| Formula | System | Method | Energy relative to the unstrained cell [meV/atom] | Mean in-plane stress, positive in tension [GPa] |
|---|---|---|---|---|
| phenacite-type germanium(IV) nitride | biaxial ε_∥ = +2.4%, (0001) plane | MS2 | 17.13 | 9.241 |